{"formula": "clean Si(111)-2×2 with adatoms", "case": "band of the antisymmetric Ge-H stretch of GeH3 bonded to Si (4 modes per cell) at the reacting site after the step Ge2H6(g) → GeH3* + GeH3* (at an adatom and the nearest rest atom (bare Si and bare Si)), 1.5 nm² cell", "xc": "r²SCAN+rVV10", "remark": "not checked against measurements; the product may have lower forms", "infrared intensity (per cell, field normal to the surface) [km/mol]": 0.7}
{"formula": "HCOO* on C6H6-precovered Mo(321), 1.2 C6H6 nm⁻²", "case": "lateral cell area: 1.67 nm²", "xc": "optB88-vdW//rev-vdW-DF2", "remark": "the same calculation in rev-vdW-DF2 missed its lab check on clean surfaces; the clean surface's cell may differ in width", "change in adsorption energy from the clean surface (positive if weaker) [eV]": -0.08}
{"formula": "encounter complex in the gas-phase protolytic reaction of Al(CH3)3 with CH3SH yielding Al(CH3S)(CH3)2 and CH4", "case": "spin multiplicity 1", "xc": "ωB97M-V//ωB97X-D3(BJ)", "remark": "not checked against measurements", "enthalpy at 298 K relative to the separated reactants [kJ/mol]": -55.2}
{"formula": "hafnium(III) nitride", "sg": "Fm-3m, #225", "case": "freestanding (100) thin film (t = 2.93 nm), conduction along [001] at 300 K, 13 atomic planes thick", "xc": "RPBE on rescaled r²SCAN geometries", "remark": "not checked against measurements", "ballistic conductance per width (Fermi level shifted by -0.2 eV) [G₀/nm]": 33.3, "ballistic conductance per width (Fermi level shifted by -0.1 eV) [G₀/nm]": 33.9, "ballistic conductance per width (Fermi level shifted by +0.1 eV) [G₀/nm]": 35.2, "ballistic conductance per width (Fermi level shifted by +0.2 eV) [G₀/nm]": 36.4}
{"formula": "NH2/NH-terminated β-Si3N4(0001) with 6.0 NH2 nm⁻² and 6.0 NH nm⁻²", "case": "N atom (in Cl3H5HfN3Ti; bonded to 2 H and Hf; donating an H bond to N) of the adsorbed product of the step Hf-N-H* + TiCl4 → Hf-N-TiCl3* + HCl (earlier: HfCl4 binds at N-H and loses Cl as HCl, then NH3 replaces the grafted group's Cl with NH2, releasing HCl (three times)), coverage = 0.67/nm2", "xc": "HSE06 ΔSCF on r²SCAN+rVV10 geometries", "remark": "its lab check passed, but had no case like this; the product may have lower forms", "core-level N 1s binding energy (from the vacuum level of the adsorbate-free surface, calibrated to one measured line) [eV]": 401.03, "core-level N 1s binding-energy shift (relative to the substrate's own line) [eV]": 0.59}
{"formula": "aqueous Nb–N bond cleavage by H2O2 (O–O bond intact) in the NbO(OH)2-NHNbO(OH)2 cluster model of an oxidized niobium nitride surface", "case": "alternative path (not the lowest found) with the incoming ligand adding to the metal first, 3 extra explicit waters, 1 M etchant", "xc": "r²SCAN-D4/SMD//B3LYP-D4", "remark": "this method missed its lab check; the metal has fewer neighbors than in many solids, so may react far more easily than its film; the metal may hold too few waters; ωB97M-V's barriers on metals are below measured ones; forms with a further bridge, which can be much lower, were left out", "Gibbs energy barrier at 25 °C (largest rise from the reactants or any minimum reached first) [kJ/mol]": 37.8}
{"formula": "surface decomposition of SiClCH3* to SiCH3* + Cl* on the Si termination of Mo5Si3(110)", "xc": "rev-vdW-DF2", "remark": "not checked against measurements", "reaction energy (each species adsorbed separately) [eV]": -0.38}
{"formula": "m-hafnium(IV) oxide", "case": "S–Ti complex (S_O–Ti_Hf), -2 charge state, total spin 1, O site with 3 bonds to Hf averaging 2.08 Å, approximate point group C1", "xc": "PBEsol on HSE06 geometries", "net spin on all the Hf atoms [electrons]": 0.29, "net spin on all the O atoms [electrons]": 0.34, "net spin on all the S atoms [electrons]": 0.03, "net spin on all the Ti atoms [electrons]": 1.34}
{"formula": "amorphous mixed oxide of indium, gallium and zinc in the atomic proportions 1:4:1", "case": "O atom (bonded to 2 Ga and 1 Zn; 3.61 Å from the defect) at an O vacancy holding one H (charge +1; as H on metal; the missing O was bonded to 3 Ga and 1 Zn; nearest metals Ga at 1.8 Å, Ga at 2.0 Å, Ga at 2.4 Å, Zn at 2.6 Å and Ga at 3.6 Å)", "xc": "r²SCAN", "remark": "not checked against measurements; a learned potential made the glass; without the cell's charged background, about 0.2 eV higher per unit of positive charge; with the core hole its sign may differ", "initial-state O 1s binding-energy shift (relative to its element's mean in the defect-free film) [eV]": -0.48, "initial-state O 1s binding-energy shift (relative to the same atom without the defect) [eV]": 0.12}
{"formula": "indium gallium oxide (amorphous, 2 In per 1 Ga)", "case": "O atom (bonded to 3 In and 1 Ga; 2.82 Å from the defect) at an O vacancy holding one H (charge -1; as H on metal; the missing O was bonded to 2 In and 1 Ga; nearest metals In at 1.9 Å, In at 2.0 Å, Ga at 2.8 Å, In at 3.4 Å and In at 3.4 Å)", "xc": "LAK on r²SCAN geometries", "remark": "such values missed their lab check; a learned potential made the glass; it may ionize in a larger cell; metals trap two of the electrons, and in HSE06 such forms are almost never as stable as charge +1; includes a lasting rearrangement of the glass", "quadrupole coupling C_Q of ¹⁷O [MHz]": 2.64}
{"formula": "α-Al2O3", "sg": "R-3c", "case": "Ca on Al's site next to Ge on Al's site, in its lowest form at each charge", "xc": "DD-r²SCAN", "remark": "the supercell may bias an open shell's anisotropy; not checked against measurements", "lowest principal value of the elastic dipole (positive if it expands the crystal) (charge +1, Fermi level at the valence band top) [eV]": 19.2, "middle principal value of the elastic dipole (positive if it expands the crystal) (charge +1, Fermi level at the valence band top) [eV]": 23.0, "highest principal value of the elastic dipole (positive if it expands the crystal) (charge +1, Fermi level at the valence band top) [eV]": 25.9}
{"formula": "S-covered (5.1 per nm²) rearranged C54-TiSi2(001), starting from the bare surface", "case": "removal of one surface atom as Ti(g), A = 1.57 nm² per surface cell", "xc": "RPBE//r²SCAN+rVV10", "remark": "not checked against measurements; a rebuilt layer, which a real surface needn't reach; an upper bound", "removal energy (at the easiest site found, with any ligands taken from the surface) [eV]": 6.22}
{"formula": "amorphous mixed oxide of indium, gallium and zinc in the atomic proportions 4:1:1", "case": "In atom (bonded to 6 O; 3.79 Å from the defect) at interstitial H (charge -1; as H on metal; nearest metals Zn at 1.7 Å, In at 1.8 Å, Ga at 2.8 Å, In at 3.3 Å and In at 3.4 Å)", "xc": "r²SCAN", "remark": "such values missed their lab check, which had only other elements; a learned potential made the glass; usually not the lowest form at this charge; the sign means little, as η is near 1", "quadrupole coupling C_Q of ¹¹⁵In [MHz]": 146, "field-gradient asymmetry η": 1}
{"formula": "4H-carborundum", "sg": "P6_3mc, #186", "case": "Cl–C complex (Cl_C–C_i), at the h site of C, total magnetic moment 1 μ_B for q = 0 and 0 μ_B for q = -1", "xc": "HISS + one-dimensional multiphonon theory with HSE06 coupling", "remark": "it has rearranged away from the named sites; such values missed their lab check badly, and real capture can be far faster", "direct multiphonon capture cross-section at 300 K (electron capture at charge 0) [cm²]": 1.8e-14}
{"formula": "H/W(110) at a coverage of 1.2 atoms/nm²", "case": "recoil ejection of WH from the surface, outward-normal kick to the whole WH group incl. shared ligands, 10 W-W and 2 H-W bonds to the surface, W 1.10 Å below the highest atom, 0.85 nm² cell, 0 K, single trajectory at 10.74 eV recoil", "xc": "r²SCAN molecular dynamics", "angle of its flight from the normal (as the W comes clear) [degrees]": 19, "kinetic energy of its lateral motion (as the W comes clear) [eV]": 0.03, "kinetic energy of the slab (as the W comes clear) [eV]": 0.41, "largest displacement in the slab (as the W comes clear) [Å]": 0.67}
{"formula": "gas-phase ligand exchange Sc(acac)3 + BH3 → ScH(acac)2 + BH2OC(CH3)(CHC(CH3)(O))", "case": "acac: acetylacetonate", "xc": "PW6B95-D3(BJ)//ωB97X-D3(BJ)", "remark": "not checked against measurements", "transition-state enthalpy at 298 K (relative to the separated reactants, singlet path, step 2 of 2) [kJ/mol]": 90.0}